PET-OMat-S (machine-learned potential) run on Sc4FeCo3 in I4/mmm, (100) surface, 6.5 Å film finished: surface energy = 1.6 J/m2
mBEEF run on VW3 in Fm-3m, (110) surface, 6.6 Å film (remark: doubtful: it includes the strain energy of another functional's geometry) finished: surface energy = 3.5 J/m2
PBEsol run on (111)-oriented Hf6Al2N surface in Fm-3m, 10.0 Å thick film finished: surface energy = 2.0 J/m2
SOGGA run on CaSn2Bi2 in R-3m, (10-11) surface, 3.9 Å film (remark: doubtful: it includes the strain energy of another functional's geometry) finished: surface energy = 0.6 J/m2
MS0 run on CaCu2Si in R-3m, (11-20) surface, 4.1 Å film (remark: doubtful: it includes the strain energy of another functional's geometry) finished: surface energy = 1.1 J/m2
optB88-vdW run on MoRh3Zn2 in P4/mmm, (110) surface, 6.0 Å film (remark: doubtful: it includes the strain energy of another functional's geometry) finished: surface energy = 2.4 J/m2
r2SCAN run on (010)-oriented LiP surface in P21/c, 7.4 Å thick film finished: surface energy = 0.8 J/m2
r²SCAN+rVV10 run on (010)-oriented BeZnTe2 surface in Pmc21, 14.3 Å thick film finished: surface energy = 0.5 J/m2
LDA run on (100)-oriented In5Sn2Bi4 surface in P2/m, 8.3 Å thick film (remark: doubtful: it includes the strain energy of another functional's geometry) finished: surface energy = 0.4 J/m2
PBEsol run on (111)-oriented Ni6Zn2C surface in Fm-3m, 4.2 Å thick film finished: surface energy = 2.2 J/m2
PBEsol run on (11-20)-oriented Fe2Co2Ni surface in R3m, 7.4 Å thick film finished: surface energy = 2.8 J/m2
r2SCAN run on (101)-oriented Ca5Ag surface in P4/mmm, 11.0 Å thick film finished: surface energy = 0.6 J/m2